the reaction Si3H8* → SiH3SiH2SiH2* + H* on Ru/Si-terminated CsCl-type RuSi(110) precovered with 2.1 tmm per nm² (0.97 nm² cell, tmm: trimethylenemethane) was studied in harmonic transition-state theory on optB88-vdW//rev-vdW-DF2 (remark: the same calculation in rev-vdW-DF2 missed its lab check on clean surfaces' barriers; an adsorbate has partly split; it may split as it lands), where its log10 of the forward rate constant in s⁻¹ (200 °C) equals 0.1, its log10 of the forward rate constant in s⁻¹ (300 °C) equals 2.3 and its log10 of the forward rate constant in s⁻¹ (400 °C) equals 3.8. Within harmonic transition-state theory on optB88-vdW//rev-vdW-DF2, the reaction Al(CH3)2Br* → Al(CH3)2* + Br* on Al-terminated D023-ZrAl3(110) (remark: the same calculation in rev-vdW-DF2 missed its lab check on barriers) is found to have a log10 of the forward rate constant in s⁻¹ (200 °C) of 11.9, a log10 of the forward rate constant in s⁻¹ (300 °C) of 12.0, a log10 of the forward rate constant in s⁻¹ (400 °C) of 12.0, a log10 of the backward rate constant in s⁻¹ (300 °C, per site at unit coverages) of 11.4 and a log10 of the reaction probability per collision from the gas (300 °C) of 0.0. the elementary step cyclo[CH₂CH₂CH₂CHCH]* → cyclo[CH₂CH₂CHCHCH]* + H* on NiSi(010) with mixed Ni/Si termination (lattice setting b < a < c) was studied in harmonic transition-state theory on r²SCAN+rVV10//rev-vdW-DF2 (remark: the same calculation in rev-vdW-DF2 missed its lab check on barriers; the saddle has no imaginary mode on a rigid slab; the barrier may be too low, as DFT didn't follow the whole path), where its log10 of the forward rate constant in s⁻¹ (200 °C) equals 0.5, its log10 of the forward rate constant in s⁻¹ (300 °C) equals 2.5, its log10 of the forward rate constant in s⁻¹ (400 °C) equals 3.9, its log10 of the backward rate constant in s⁻¹ (300 °C, per site at unit coverages) equals 3.9 and its log10 of the reaction probability per collision from the gas (300 °C) equals 0.0. Within harmonic transition-state theory on optB88-vdW//rev-vdW-DF2, the reaction AlH(hfac)* → Al(hfac)* + H* on Al/Cu-terminated θ-CuAl2(101) (hfac: hexafluoroacetylacetonate) (remark: the same calculation in rev-vdW-DF2 missed its lab check on barriers) is found to have a log10 of the forward rate constant in s⁻¹ (200 °C) of 5.1, a log10 of the forward rate constant in s⁻¹ (300 °C) of 6.6, a log10 of the forward rate constant in s⁻¹ (400 °C) of 7.6 and a log10 of the backward rate constant in s⁻¹ (300 °C, per site at unit coverages) of 8.9. Within harmonic transition-state theory on rev-vdW-DF2, the surface step Si₃H₈* + F* → SiH₃SiH₂SiH₂* + HF* on the Si-terminated NbSi₂(101̄2) surface carrying 16.3 preadsorbed F per nm² (supercell area of 1.53 nm²) (remark: this method missed its lab check on clean surfaces' barriers; the surface itself rearranges; the layer rearranges into a lower form than its reference; it may split as it lands; the layer rearranges into a higher form than its reference, and a lower one may exist; the layer has a lower arrangement that the search missed; may include a further rebuilding of the surface) is found to have a log10 of the forward rate constant in s⁻¹ (200 °C, per site at unit coverages) of -8.3, a log10 of the forward rate constant in s⁻¹ (300 °C, per site at unit coverages) of -4.7 and a log10 of the forward rate constant in s⁻¹ (400 °C, per site at unit coverages) of -2.2. Within harmonic transition-state theory on RPBE//rev-vdW-DF2, Si₃H₈(ad) → SiH₃SiHSiH₃(ad) + H(ad) on Co/Si-terminated CoSi(100) precovered with PF₃ at 4.3 × 10¹⁴ cm⁻² (supercell area of 1.17 nm²) (remark: further bonds break past the saddle) is found to have a log10 of the forward rate constant in s⁻¹ (200 °C) of -8.0, a log10 of the forward rate constant in s⁻¹ (300 °C) of -4.6, a log10 of the forward rate constant in s⁻¹ (400 °C) of -2.1 and a log10 of the reaction probability per collision from the gas (300 °C, if the layer doesn't block it) of -23.4. SiI₂N(CH₃)₂* dissociation to SiIN(CH₃)₂* + I* on the Ti₅Si₃(0001) surface exposing both Si and Ti was studied in harmonic transition-state theory on rev-vdW-DF2 (remark: this method missed its lab check on barriers; the program warned about an electronic state), where its log10 of the forward rate constant in s⁻¹ (200 °C) equals 5.1, its log10 of the forward rate constant in s⁻¹ (300 °C) equals 6.4, its log10 of the forward rate constant in s⁻¹ (400 °C) equals 7.3 and its log10 of the backward rate constant in s⁻¹ (300 °C, per site at unit coverages) equals -5.1. the reaction ScCp2Cl* + SiCl3* → ScCp2* + SiCl4* on Sc/Si-terminated ScSi(010) (axes c < a < b) was studied in harmonic transition-state theory on RPBE//rev-vdW-DF2 (remark: the path's real top is probably higher; only an estimate, as no saddle converged; a reactant or product has no intact minimum), where its log10 of the forward rate constant in s⁻¹ (200 °C, per site at unit coverages) equals -5.1, its log10 of the forward rate constant in s⁻¹ (300 °C, per site at unit coverages) equals -2.1 and its log10 of the forward rate constant in s⁻¹ (400 °C, per site at unit coverages) equals 0.1. Within harmonic transition-state theory on r²SCAN+rVV10//rev-vdW-DF2, the SiH₄* → SiH₃* + H* elementary reaction on Si-terminated IrSi ((011) facet, axes b < a < c) with an Cl precoverage of 8.9 per nm² (supercell area of 1.57 nm²) (remark: the same calculation in rev-vdW-DF2 missed its lab check on clean surfaces' barriers) is found to have a log10 of the forward rate constant in s⁻¹ (200 °C) of 7.5, a log10 of the forward rate constant in s⁻¹ (300 °C) of 7.9, a log10 of the forward rate constant in s⁻¹ (400 °C) of 8.2 and a log10 of the backward rate constant in s⁻¹ (300 °C, per site at unit coverages) of -7.2. Within harmonic transition-state theory on r²SCAN+rVV10//rev-vdW-DF2, the elementary step Al(C₂H₅)₃* → Al(C₂H₅)₂* + C₂H₅* over the Al termination of Al₃Ta(110) in the presence of preadsorbed bromine (5.7 atoms/nm²) (supercell area of 1.4 nm²) (remark: the same calculation in rev-vdW-DF2 missed its lab check on clean surfaces' barriers; an adsorbed state may be short-lived; the barrier may be far too high, as the path may not begin at the reactant's lowest pose; the layer rearranges into a higher form than its reference, and a lower one may exist; only an estimate, as no saddle converged; may be too fast, as any rise to the separated fragments isn't counted) is found to have a log10 of the forward rate constant in s⁻¹ (200 °C) of 6.6, a log10 of the forward rate constant in s⁻¹ (300 °C) of 7.8 and a log10 of the forward rate constant in s⁻¹ (400 °C) of 8.6. Within harmonic transition-state theory on rev-vdW-DF2, the reaction Rh(cod)(Cp)* → Rh(cod)* + (Cp)* on Rh(111) precovered with 7.6 CO per nm² (1.57 nm² cell, cod: 1,5-cyclooctadiene) (remark: this method missed its lab check on clean surfaces' barriers; the path may rise further; only an estimate, as no saddle converged; may be too fast, as any rise to the separated fragments isn't counted) is found to have a log10 of the forward rate constant in s⁻¹ (200 °C) of 8.0, a log10 of the forward rate constant in s⁻¹ (300 °C) of 8.7 and a log10 of the forward rate constant in s⁻¹ (400 °C) of 9.3. the reaction Pt(CH₂CHCH₂)₂* + O* → Pt(CH₂CHCH₂)(CH₂CCH₂)* + OH* on the Pt(111) surface was studied in harmonic transition-state theory on optB88-vdW//rev-vdW-DF2 (remark: the same calculation in rev-vdW-DF2 missed its lab check on barriers), where its log10 of the forward rate constant in s⁻¹ (200 °C, per site at unit coverages) equals 0.5, its log10 of the forward rate constant in s⁻¹ (300 °C, per site at unit coverages) equals 2.8, its log10 of the forward rate constant in s⁻¹ (400 °C, per site at unit coverages) equals 4.5 and its log10 of the backward rate constant in s⁻¹ (300 °C, per site at unit coverages) equals 2.7. Within harmonic transition-state theory on RPBE//rev-vdW-DF2, HCOOH* → HCO* + OH* on CH₂CHCH₂/Mo(110) (CH₂CHCH₂ precoverage = 2.7 nm⁻²) (supercell area of 1.12 nm²) is found to have a log10 of the forward rate constant in s⁻¹ (200 °C) of 9.7, a log10 of the forward rate constant in s⁻¹ (300 °C) of 10.4 and a log10 of the forward rate constant in s⁻¹ (400 °C) of 10.8. the elementary step CH₃OH* → CH₃O* + H* on CO-covered Ru(101̄5) with 8.9 preadsorbed CO per nm² (supercell area of 1.35 nm²) was studied in harmonic transition-state theory on optB88-vdW//rev-vdW-DF2 (remark: the same calculation in rev-vdW-DF2 missed its lab check on clean surfaces' barriers; the layer rearranges into a higher form than its reference, and a lower one may exist; the search may have missed a lower arrangement of the layer), where its log10 of the forward rate constant in s⁻¹ (200 °C) equals 8.8, its log10 of the forward rate constant in s⁻¹ (300 °C) equals 9.6, its log10 of the forward rate constant in s⁻¹ (400 °C) equals 10.2 and its log10 of the backward rate constant in s⁻¹ (300 °C, per site at unit coverages) equals 5.2. Within harmonic transition-state theory on RPBE//rev-vdW-DF2, the reaction CH3NC(CH3)(O)NCH2* → CH3NC(CH3)O* + CH2N* on Co(0001) is found to have a log10 of the forward rate constant in s⁻¹ (200 °C) of 11.3, a log10 of the forward rate constant in s⁻¹ (300 °C) of 11.7, a log10 of the forward rate constant in s⁻¹ (400 °C) of 12.0 and a log10 of the backward rate constant in s⁻¹ (300 °C, per site at unit coverages) of -4.1. Within harmonic transition-state theory on r²SCAN+rVV10//rev-vdW-DF2, the reaction CH3NH2* → CH2NH2* + H* on Al/Cu-terminated η2-CuAl(001) (axes b < c < a) (remark: the same calculation in rev-vdW-DF2 missed its lab check on barriers) is found to have a log10 of the forward rate constant in s⁻¹ (200 °C) of -3.1, a log10 of the forward rate constant in s⁻¹ (300 °C) of -0.5, a log10 of the forward rate constant in s⁻¹ (400 °C) of 1.3, a log10 of the backward rate constant in s⁻¹ (300 °C, per site at unit coverages) of -0.6 and a log10 of the reaction probability per collision from the gas (300 °C) of -4.9.